Simulation summary

compound & space group & system & method & remark & result & experiment \\
\hline
Bi$_{2}$ZnGeO$_{6}$ & R3 & - & MACE-MPA-0 (machine-learned potential) & without LO-TO splitting & highest phonon wavenumber at q = 0 (without LO–TO splitting) 602 cm-1 & - \\
2H-SiC & P63mc & - & MACE-MPA-0 (machine-learned potential) & - & bulk modulus B$_{0}$ 218 GPa & SiC (cubic, F-43m): bulk modulus 225 GPa \\
anatase TiO2 & I41/amd & - & GGA-PBE & - & computed min. direct gap 2.425 eV & smallest direct gap 3.5 eV (anatase) \\
MnHgSTe & P4/mmm & at 1.5 GPa & GGA-PBE & - & length of lattice vector a 4.023 Å; unit-cell edge length c 5.773 Å; density 7.378 g/cc; average nearest-neighbour interatomic distance 2.845 Å; avg. NN distance at the Mn site (6 neighbors) 2.859 Å & - \\
Al$_{2}$In$_{2}$AsSb$_{3}$ & Pmm2 & - & SevenNet-l3i5 (machine-learned potential) & - & lowest optical phonon frequency at Γ (imaginary shown as negative) 38.32 cm-1 & - \\
Sn$_{2}$CdPb$_{3}$S$_{6}$ & Cmmm & -1.5% biaxial strain in the (100) plane & MACE-MPA-0 (machine-learned potential) & - & total energy per atom referenced to zero strain 4.574 meV per atom; direction-averaged in-plane stress σ$_{ip}$ (positive for tension) -2.013 GPa & - \\
ScVO2F2 & C2/c & - & PBE+U & - & total magnetic moment per atom 0.3 μ_B/atom & - \\
GeSi$_{3}$O$_{8}$ & C2/m & - & GGA-PBEsol & - & V/N 8 Å³ per atom & - \\
CoCu2Al & P4mm & - & EAM (force field) & doubtful: it relaxed to a cell whose proportions differ from the given one's by over 8% & bulk modulus B$_{0}$ 106 GPa & - \\
BiInGa2O6 & R-3 & R-3 order with 100% unlike pairs & r²SCAN & - & computed VBM–CBM gap 2.2 eV & - \\
AlSc$_{4}$N$_{5}$ & R$\bar{3}$m & - & GGA-PBEsol & - & V/N 11 Å³ per atom & - \\
Ga$_{2}$CaAs$_{2}$ & R$\bar{3}$m & - & PBE+D3(BJ) & - & computed VBM–CBM gap 0.0 eV & - \\
ZrTiPb$_{2}$O$_{6}$ & I4mm & - & GGA-PBEsol & without LO-TO splitting & highest phonon wavenumber at q = 0 (without LO–TO splitting) 801 cm-1 & - \\
Al$_{3}$YO$_{6}$ & R3 & -3.6% uniaxial strain along [0001] & MACE-MPA-0 (machine-learned potential) & - & total energy per atom referenced to zero strain 10.82 meV per atom; uniaxial tensile stress (negative in compression) -9.753 GPa & - \\
SnGe$_{6}$Pb & P3m1 & +0.75% biaxial strain in the (0001) plane & DFT-LDA & - & lattice strain Δd/d$_{0}$ of the (0001) planes -0.392 % & - \\
forsterite (Mg2SiO4) & Pnma & -0.75% uniaxial strain along [100] & r²SCAN & - & CBM effective mass 0.42 m_0 & - \\